First-principles data

r2SCAN on r2SCAN+rVV10 geometries gives the reaction Al-O + H2 → Al-H + H-O of one molecule with one Al-O bond in glassy Al₃O₃N (O bound to 3 Al is displaced from Al with 2 O and 2 N ligands, at a single representative 1.79 Å bond forming Al–O–Al angles of 119° and 139°) (remark: the same calculation in r2SCAN+rVV10 missed its lab check on reaction energies; a learned potential made the glass; other bonds change too; the search is unsure in glasses with a metal; the attacked bond doesn't fully break) an E(product) − E(empty glass) − E(free molecule) of 2.35 eV.
r2SCAN with half a core hole gives an O atom (neighbours In at 2.11 Å (which has 4 O), In at 2.16 Å (5 O), In at 2.30 Å (5 O), In at 2.42 Å (6 O)) in amorphous indium gallium zinc oxide with an atomic ratio of In:Ga:Zn = 10:1:1 (melt-quench model no. 6, without defects, 1 eV smearing, energy calibration from the experimental ZnO peak position) (remark: not checked against measurements; a learned potential made the glass) an O K-edge XAS peak cross-section (1st of 2 peaks) of 1.03 Mb and an O K-edge XAS intensity at the top of peak 2 of 2 (as a cross section) of 0.95 Mb.
B3LYP-D4/C-PCM predicts that the second transition state of Ti-O bond breaking during aqueous etching of TiO₂ with NH₃ (modeled by the Ti(OH)₃-OTi(OH)₃ cluster) (3 further explicit waters, etchant at 1 mol/L, a path on which the metal first binds the new group; at this point: Ti-O breaks) has a Ti–O(leaving group) distance of 2.894 Å and an absolute value of the imaginary frequency of 58 cm^-1.
DFT (r2SCAN) gives an O atom (bonded to 2 Ga and 1 Zn; 3.17 Å from the defect) at an O vacancy (charge 0; the missing O was bonded to 2 Ga and 1 Zn; nearest metals Ga at 1.4 Å, Zn at 1.7 Å, Ga at 1.8 Å, Zn at 3.3 Å and Ga at 3.5 Å) in amorphous Ga-Zn-O with Ga:Zn = 2:1 (remark: such values missed their lab check; a learned potential made the glass) an electric quadrupole coupling constant C_Q of the O-17 nucleus of 4.64 MHz and a quadrupolar asymmetry of 0.49.
hybrid DFT (HSE06) predicts that H_i near the a-Y₂O₃/a-SiO₂ interface (in a-Y₂O₃, 5.6 Å from interface 2, nearest neighbours 1 O + 1 Y (q = +1) and 4 Y (q = -2)) (remark: one site in one model; its depth differs with its charge; this method missed its lab check; includes rebonding) has a ΔQ = (Σ mi ΔR_i²)^½ between charge states +1 and -1 of 9.3 amu^½ Å.
BEEF-vdW on rev-vdW-DF2 geometries predicts that an ordered monolayer of the thiol C6HF5S (R-SH → RS* + H*, R = pentafluorophenyl, H* on a surface anion) on bare (001) surface of the monoclinic polymorph of HfO₂ (coverage 2.53 molecules nm⁻², 2 per surface cell) (remark: not checked against measurements; the surface may rebuild to a lower form; includes a rearrangement of the surface) has an average reaction energy per adsorbate (uncoated surface and gas as reference, negative = favourable) of -1.56 eV.
LAK on r2SCAN geometries predicts that MgZnO2 (Pmc21) with H on 1.56% of the O sites (6.6×10²⁰ cm⁻³) (ordered alloy, periodic array of neutral dopants, site beside 2 Mg and 2 Zn, at the undoped r2SCAN lattice, site symmetry m, no spin-orbit coupling) (remark: not checked against measurements; another form is close in energy, and other methods may prefer it) has a change in energy with doping of the lowest level arising from valence band edge splitting of -0.056 eV, a spectral weight (SW) of the lowest of the levels split from the top of the valence band of 28 %, a dopant-induced energy shift of the second-lowest-lying state split from the valence-band edge of 0.013 eV and a second-lowest-sublevel spectral weight of the split valence band edge Ev of 61 %.
PBEsol + Landauer transport predicts that Al substituting for Ti at the (101) twin boundary in C54 TiSi2 (1.24 solute atoms per nm², with a the shortest axis and c the longest) (remark: the same calculation in r2SCAN missed its lab check on pure metals' clean boundaries; may not be converged) has a RA_doped − RA_clean of 0.187 fΩ m², an areal resistance of 1.16 fΩ m², a mean reflection coefficient for electrons of 42.7 % and a ballistic Landauer conductance per unit area of 0.3686 ×10¹⁵ S/m².
PBE0-D3(BJ)/SMD//B3LYP-D4 with no outer waters and a literature proton hydration energy gives H⁺ release from [Bi(C₆H₅O₂)(H₂O)₆]²⁺ yielding [Bi(C₆H₄O₂)(H₂O)₃]⁺ + 3 H₂O in water (ligand, in any protonation state: catecholate) (remark: the same calculation in ωB97M-V/SMD missed its lab check; the method's mean absolute error on like measurements is 4.1 log units) a negative base-10 logarithm of the acid dissociation constant at 25 °C of -7.0.
HSE06 on r2SCAN+rVV10 geometries predicts that polar orthorhombic (Pca21) HfO2 with Ba on 6.25% of the cation sites and compensating vacancies on 3.12% of the O sites ((111) film at 0% biaxial strain, one quasi-random Hf30Ba2O62 cell, uniform polarization reversal with oxygen crossing the cation planes, through Pbcm) has a calculated band gap (at the transition state) of 5.1 eV.
RPBE//rev-vdW-DF2 gives BH₃* dissociation to BH₂* + H* on Cl/Rh(211) with 5.6 Cl atoms/nm² (cell cross-section 1.07 nm^2) (remark: the top lies below the separated reactants or products) an activation barrier relative to the adsorbed reactant of -0.11 eV, a reverse activation barrier from the separately adsorbed products of 0.39 eV and an ETS(covered) − ETS(clean), both relative to the gas phase of 0.99 eV.
rev-vdW-DF2 predicts that SiH₃(ads) on Ir(211) with an initial acetylacetonate coverage of 1.6 per nm² (1.82 nm² cell, acac: acetylacetonate) (remark: this method missed its lab check on clean surfaces; a bond is so stretched that an adsorbate may be little more than its pieces; the layer rearranges into a higher form than its reference, and a lower one may exist; an adsorbed state may be short-lived; the layer has a lower arrangement that the search missed; the search may have missed a lower arrangement of the layer) has a reaction energy of formation from gaseous SiH₄ and gaseous H₂ of -2.12 eV.
HSE06 ΔSCF on r2SCAN geometries gives the complex formed by a Sc atom occupying a Mg lattice site and the Mg vacancy in MgO (magnesia) (charge -1, atom: Sc with 6 O at 2.03 to 2.19 Å, part of the defect) (remark: such values missed their lab check, which had only other elements) a ΔEB(Sc 2p) relative to Sc_Mg (q = +1) of -0.93 eV.
r2SCAN+rVV10 predicts that the band of the Si-O stretch of OH bonded to Si (mixed with the bend of OH bonded to Si; motion of the slab's own bonds; the lower in wavenumber of 2 such; 2 modes per cell) at the reacting site before the step O-H* + Hf(NMe2)4 → O-Hf(NMe2)3* + HNMe2 on Si₀.₅Ge₀.₅(100), dimers OH-terminated on Si and H-terminated on Ge, alternating sides along the row (supercell cross-section 1.2 nm²) (remark: one random arrangement of the alloy) has an intensity-weighted band center in the harmonic approximation of 804 cm^-1.
rev-vdW-DF2 predicts that the band of the O-H stretch of hydrogen-bonded OH bonded to Si (one mode per cell) at the reacting site after the step O-SiMe3* + HfCl4 → O-HfCl3* + SiMe3Cl (earlier: SiMe3(NMe2) binds at O-H and loses NMe2 as HNMe2) on α-cristobalite SiO2(101) with 4.9 single silanols per nm² (1.6 nm² cell) (remark: the product may have lower forms) has an avg. bond length (stretching bonds) of 0.981 Å.
r2SCAN+rVV10 on rescaled rev-vdW-DF2 geometries predicts that outward diffusion of F at the Si-terminated tetragonal MoSi2(112) surface (the most weakly bound atom of an adsorbed layer of 9.7 F atoms/nm² (8 per cell), with the others left on the surface, from its most stable site up to 2.15 Å deep to that on the surface) (remark: not checked against measurements; a whole plane shifted sideways, so it may depend on the slab's size; a lower route may have been missed) has an overall ΔE‡ (no ZPE correction) of 0.85 eV.
r2SCAN+rVV10 predicts that the etch step (*Ge)3GeBr + HBr(g) → (*Ge)2GeBr2 + *GeH (HBr breaking the Ge-Ge back bond) on Ge(111), with one H on each top Ge atom (1.25 nm² cell) has a d(Ge–Br) of the new bond in the product of 2.36 Å and a d(Ge–H) of the new bond in the product of 1.55 Å.
LAK on r2SCAN geometries gives an H atom (of a hydroxyl; nearest O at 1.020 and 1.54 Å; its O has In at 2.14 Å (which has 5 O), In at 2.19 Å (5 O), In at 2.34 Å (5 O)) at interstitial H (charge -1; as a hydroxyl; nearest metals Ga at 2.5 Å, In at 2.5 Å, In at 2.7 Å, In at 2.7 Å and In at 2.8 Å) in amorphous In-Ga oxide (In:Ga = 1:1) (remark: such values missed their lab check, which had only other elements; a learned potential made the glass; it may ionize in a larger cell; metals trap two of the electrons, and in HSE06 such forms are almost never as stable as charge +1; includes a lasting rearrangement of the glass) a ²H quadrupole coupling C_Q (eQV_zz/h) of 0.140 MHz and a quadrupolar asymmetry of 0.05.
one-shot HSE06 on r2SCAN+rVV10 orbitals and geometries predicts that a free-standing (-111) slab of monoclinic (P21/c) HfO₂ with 6 cation layers (with 2 H2O taken up on each face, doped with 1 Ti for Hf per 44 Å² cell, dopants in the second cation layer) (remark: not checked against measurements) has a solution energy relative to rutile TiO₂ and monoclinic HfO₂ of 0.384 eV per Ti.
r2SCAN+rVV10 gives a neutral Al atom on Si's site in clean Si(001)-2×1, strained by −3.0% in its plane (2.22 nm² cell) an average Al-host bond distance d_avg (surface atomic layer) of 2.40 Å, a mean Al–host bond length in the third atomic layer (between the dimer rows) of 2.44 Å, a mean Al–host bond length in the fourth atomic layer (between the dimer rows) of 2.43 Å, a mean Al-host bond distance (Al in the 6th atomic layer) of 2.40 Å and a mean Al–host bond distance at a ninth-layer site of 2.39 Å.
B3LYP-D4/C-PCM gives the second transition state in the aqueous cleavage of the Ge-O bond of Ge(OH)3-OSiH3 (a cluster model of SiGe's oxide) by HF (4 further explicit waters, etchant at 1 mol/L, associative path; at this point: H transfer) a Ge–O(leaving group) distance of 1.958 Å and an absolute value of the imaginary frequency of 498 cm^-1.
r2SCAN+rVV10//rev-vdW-DF2 gives CH3CH2O adsorbed on Ru(0001) precovered with 1.3 cod per nm² (1.59 nm² cell, cod: 1,5-cyclooctadiene) (remark: the same calculation in rev-vdW-DF2 missed its lab check on clean surfaces) an E_f [CH₄(g)/H₂O(g)/H₂(g) reference] of 0.92 eV.
HSE06 (relaxed in HSE06) + transition-state theory with r2SCAN prefactors gives hydrogen interstitial (H_i) in a-In-Ga-Zn-O with In:Ga:Zn = 2:1:2 (site-averaged value) (remark: a learned potential made the glass; not checked against measurements; leaves out hops that are too fast for the theory, which lowers the mean) a lg(k/s⁻¹) of the lowest-barrier H⁺ hop to a different O at 400 °C, charge state +1 of 7.8.
rev-vdW-DF2 predicts that Al(Me-amd)(C₂H₅)* on Al-terminated Ni₂Al₃(10-11) (Me-amd: N,N'-dimethylacetamidinate) has a ΔΦ_ads at an area of 1.21 nm² per adsorbate of -0.38 eV and an ω_max of the adsorbate (harmonic) of 3002 cm^-1.
hybrid DFT (HSE06) gives a N atom occupying an O lattice site in anatase titania (I4₁/amd) (overall spin moment 1 μB when the defect charge is +6, 0 μB when it is +5, metastable arrangement when it is +5) (remark: it has rearranged away from the named sites; one charge is never the lowest (negative U); an unsure charge correction; such barriers missed their lab check, and real ones can be far lower) a non-radiative electron-capture barrier by Marcus theory, starting from charge state +6 of 0.00 eV.
hybrid DFT (HSE06) gives the complex formed by the Te vacancy and the Te vacancy in ZnTe (zinc telluride) (lowest-energy configuration for each charge state) (remark: not checked against measurements) a lowest principal value of the elastic dipole tensor for q = +2, EF = E_VBM (positive = expansive) of 4.1 eV, a second-largest principal value of the elastic dipole tensor Pij at q = +2 with the Fermi level at the valence band edge (positive sign for expansion) of 7.6 eV and a largest elastic dipole eigenvalue at charge +2, Fermi energy at the valence-band maximum (positive if the lattice expands) of 9.0 eV.
hybrid DFT (HSE06) gives a Si dangling bond (backed by three C) with N in place of the Si near the interface of nitrided SiO2 on the polar faces of 4H-SiC (0.7 Å into 4H-SiC from interface 1, Si face (0001) of 4H-SiC against nitrided SiO₂) (remark: one site in one model; this method missed its lab check) an Et − Ev (+1/0), 4H-SiC of 0.86 eV.
r2SCAN+rVV10 predicts that the ligand transfer F* + AlCl(CH3)2 → Cl* + AlF(CH3)2, which hands Cl to a top Zr atom (originally bonded to 5 F and 3 O; already with 1 Cl in place of as many F) on fluorinated m-ZrO₂(-111) with 18.0 F/nm² (1.33 nm^2 surface supercell) (remark: not checked against measurements; the ligand ends on another atom; the starting surface has a lower form; the surface is metastable, as it has a lower form) has a ΔEr from the lowest-energy bound state found to the separated products of 1.96 eV.
LAK on r2SCAN geometries predicts that an In atom (bonded to 6 O at 2.13 to 2.29 Å) in non-crystalline In₂O₃ (quenched sample no. 7, free of defects) (remark: such values missed their lab check, which had only other elements; a learned potential made the glass) has a quadrupole coupling constant C_Q of ¹¹⁵In of 165 MHz.
RPBE ΔSCF on r2SCAN+rVV10 geometries predicts that an Al atom (in AlCl2; bonded to 2 Cl, and to Co of the surface) of reacted AlMeCl2 (split into AlCl2 (on Co) and CH3 (on Si)) on adsorbate-free (111) surface of CoSi₂ with Si/Co/Si as its top three atomic layers (0.91 nm⁻² coverage) (remark: not checked against measurements; other products may be lower) has a core-level Al 2p3/2 binding-energy shift (relative to Al bonded to C and 2 Cl in gaseous AlMeCl2, after adding the adsorbate-free surface's work function) of -2.78 eV.
rev-vdW-DF2 gives adsorbed CH₃CH₂CH₂CH₃ on Al/Ru-terminated RuAl(110) a ΔZPE_ads of -0.05 eV, a net Bader charge of the adsorbate of 0.01 e, a ΔΦ_ads at an area of 1.01 nm² per adsorbate of -0.60 eV and an ω_max of the adsorbate (harmonic) of 3024 cm^-1.
HISS predicts that the •Si≡N3 defect near the interface of Si₃N₄ on polar-face Al₀.₂₅Ga₀.₇₅N (5.1 Å into the amorphous Si3N4 from interface 2, the N face, (000-1), of Al0.25Ga0.75N against Si3N4, total charge 0, reaction: Si-H → bare Si + H on a nearby anion) (remark: one path at one site in one model; not checked against measurements) has a forward energy barrier of 2.36 eV, an activation energy of the reverse reaction of 0.76 eV and an EFS − EIS of 1.59 eV.